First-principles data

When Sc2Rh4Pt2B [I4/mmm] is calculated with PBEsol (remark: without LO-TO splitting), the highest phonon wavenumber at q = 0 (without LO–TO splitting) is 672 cm⁻¹.
We ran PBEsol on ScGe3 [Cmcm] (remark: without LO-TO splitting) and found that its highest phonon wavenumber at q = 0 (without LO–TO splitting) is 262 cm⁻¹.